crystal; symmetry; functional; remark; result
hexagonal Nb4AuGaC2; No. 187; PET-MAD-S 1.6 (machine-learned potential); -; "elastic stiffness c44 84.90 GPa; ν (Hill average) 0.314; longitudinal wave velocity of the polycrystalline aggregate 5.473 km/s; S-wave velocity of the polycrystalline material 2.853 km/s; Debye temperature from elastic wave velocities 388.3 K"
Ta4W5; P-3m1; PET-OMat-S (machine-learned potential); -; "elastic stiffness c44 84.10 GPa; ν (Hill average) 0.351; longitudinal wave velocity of the polycrystalline aggregate 4.424 km/s; S-wave velocity of the polycrystalline material 2.119 km/s; Debye temperature from elastic wave velocities 276.0 K"
tetragonal YHfZr2N; No. 123; PET-MAD-S 1.6 (machine-learned potential); -; "elastic stiffness c44 75.69 GPa; ν (Hill average) 0.270; longitudinal wave velocity of the polycrystalline aggregate 4.869 km/s; S-wave velocity of the polycrystalline material 2.733 km/s; Debye temperature from elastic wave velocities 334.7 K"
hexagonal FrMnCl3; No. 194; PBEsol; not the ground state; "elastic stiffness c44 3.86 GPa; highest spin moment of any atom 4.426 μ_B; ν (Hill average) 0.300; longitudinal wave velocity of the polycrystalline aggregate 2.402 km/s; S-wave velocity of the polycrystalline material 1.284 km/s; Debye temperature from elastic wave velocities 139.8 K"
Sc2Ga2AlN5; R3m; MACE-MPA-0 (machine-learned potential); -; "elastic stiffness c44 90.90 GPa; ν (Hill average) 0.290; longitudinal wave velocity of the polycrystalline aggregate 8.164 km/s; S-wave velocity of the polycrystalline material 4.443 km/s; Debye temperature from elastic wave velocities 680.9 K"
PtZnSi4N4; P42/mcm; HISS; -; elastic stiffness c44 -7.90 GPa
Cd3Hg3S4Se2; P3m1; Stillinger-Weber (force field); -; "elastic stiffness c44 26.05 GPa; ν (Hill average) 0.288; longitudinal wave velocity of the polycrystalline aggregate 3.880 km/s; S-wave velocity of the polycrystalline material 2.116 km/s; Debye temperature from elastic wave velocities 237.4 K"
tetragonal Co4Al3Ge; No. 123; PET-OMat-S (machine-learned potential); -; "elastic stiffness c44 100.4 GPa; ν (Hill average) 0.314; longitudinal wave velocity of the polycrystalline aggregate 6.195 km/s; S-wave velocity of the polycrystalline material 3.225 km/s; Debye temperature from elastic wave velocities 472.2 K"
Y2CuTe; R3m; PET-OMat-S (machine-learned potential); -; "elastic stiffness c44 40.33 GPa; ν (Hill average) 0.315; longitudinal wave velocity of the polycrystalline aggregate 3.994 km/s; S-wave velocity of the polycrystalline material 2.076 km/s; Debye temperature from elastic wave velocities 231.1 K"
tetragonal RbKCdTe2; No. 119; PET-MAD-S 1.6+D3(BJ) (machine-learned potential); -; "elastic stiffness c44 0.87 GPa; ν (Hill average) 0.388; longitudinal wave velocity of the polycrystalline aggregate 2.314 km/s; S-wave velocity of the polycrystalline material 0.991 km/s; Debye temperature from elastic wave velocities 99.26 K"
trigonal Pd2CuSn2; No. 164; PET-OMat-S (machine-learned potential); -; "elastic stiffness c44 28.08 GPa; ν (Hill average) 0.414; longitudinal wave velocity of the polycrystalline aggregate 3.595 km/s; S-wave velocity of the polycrystalline material 1.374 km/s; Debye temperature from elastic wave velocities 173.9 K"
tetragonal TiCrRu2Ir4; No. 123; PET-OMat-S (machine-learned potential); -; "elastic stiffness c44 222.9 GPa; largest normal-mode wavenumber at the simulation cell's Brillouin-zone center 245.2 cm-1; ΔE_mix vs. P4/mmm TiCrIr6 and P4/mmm TiCrRu6 -33.44 meV per atom; ν (Hill average) 0.245; longitudinal wave velocity of the polycrystalline aggregate 5.626 km/s; S-wave velocity of the polycrystalline material 3.269 km/s"
BaY2O4; Fd-3m; PBEsol; -; "elastic stiffness c44 47.88 GPa; ν (Hill average) 0.363; longitudinal wave velocity of the polycrystalline aggregate 5.504 km/s; S-wave velocity of the polycrystalline material 2.554 km/s; Debye temperature from elastic wave velocities 331.4 K"
tetragonal LaRuP; No. 129; MACE-MPA-0 (machine-learned potential); doubtful: it relaxed to a cell whose proportions differ from the given one's by over 8%; "elastic stiffness c44 21.59 GPa; ν (Hill average) 0.253; longitudinal wave velocity of the polycrystalline aggregate 3.863 km/s; S-wave velocity of the polycrystalline material 2.222 km/s; Debye temperature from elastic wave velocities 263.6 K"
rhombohedral InGa5Al2P8; No. 160; PET-OMAD-S (machine-learned potential); -; "elastic stiffness c44 36.15 GPa; ν (Hill average) 0.272; hardness (Vickers, empirical estimate) 6.270 GPa; longitudinal wave velocity of the polycrystalline aggregate 5.896 km/s; S-wave velocity of the polycrystalline material 3.301 km/s; Debye temperature from elastic wave velocities 397.5 K"
In3Al5P6Bi2; R3m; PET-MAD-S 1.6 (machine-learned potential); -; "elastic stiffness c44 25.36 GPa; ν (Hill average) 0.304; longitudinal wave velocity of the polycrystalline aggregate 4.751 km/s; S-wave velocity of the polycrystalline material 2.523 km/s; Debye temperature from elastic wave velocities 287.3 K"
hexagonal TiCd2; No. 191; HSE06; -; "elastic stiffness c44 17.30 GPa; highest spin moment of any atom 1.377 μ_B"
rhombohedral Hg7Se6Te; No. 160; PBEsol; -; "elastic stiffness c44 12.17 GPa; ν (Hill average) 0.371; longitudinal wave velocity of the polycrystalline aggregate 2.918 km/s; S-wave velocity of the polycrystalline material 1.320 km/s; Debye temperature from elastic wave velocities 143.3 K"
TiPt2Ga; P63/mmc; PET-MAD-S 1.6 (machine-learned potential); -; "elastic stiffness c44 26.99 GPa; ν (Hill average) 0.369; longitudinal wave velocity of the polycrystalline aggregate 4.353 km/s; S-wave velocity of the polycrystalline material 1.984 km/s; Debye temperature from elastic wave velocities 263.5 K"
GaSc4N5; I-4; PET-MAD-S 1.6 (machine-learned potential); -; "elastic stiffness c44 71.26 GPa; largest normal-mode wavenumber at the simulation cell's Brillouin-zone center 602.9 cm-1; ν (Hill average) 0.360; longitudinal wave velocity of the polycrystalline aggregate 7.250 km/s; S-wave velocity of the polycrystalline material 3.394 km/s; Debye temperature from elastic wave velocities 473.9 K"
trigonal RbMgSbCl6; No. 149; PET-OMAD-S+D3(BJ) (machine-learned potential); -; "elastic stiffness c44 9.81 GPa; ν (Hill average) 0.354; longitudinal wave velocity of the polycrystalline aggregate 3.042 km/s; S-wave velocity of the polycrystalline material 1.445 km/s; Debye temperature from elastic wave velocities 157.3 K"
trigonal Sc2Cu3Zn; No. 164; PET-OMat-S (machine-learned potential); -; "elastic stiffness c44 19.43 GPa; ν (Hill average) 0.382; longitudinal wave velocity of the polycrystalline aggregate 4.533 km/s; S-wave velocity of the polycrystalline material 1.984 km/s; Debye temperature from elastic wave velocities 266.2 K"
tetragonal Ag2ZnIn; No. 119; MACE-MPA-0 (machine-learned potential); -; "elastic stiffness c44 15.50 GPa; ν (Hill average) 0.407; longitudinal wave velocity of the polycrystalline aggregate 3.062 km/s; S-wave velocity of the polycrystalline material 1.210 km/s; Debye temperature from elastic wave velocities 154.2 K"
hexagonal SrAl2P2; No. 194; PBEsol; -; "elastic stiffness c44 41.22 GPa; ν (Hill average) 0.232; longitudinal wave velocity of the polycrystalline aggregate 6.481 km/s; S-wave velocity of the polycrystalline material 3.829 km/s; Debye temperature from elastic wave velocities 448.1 K"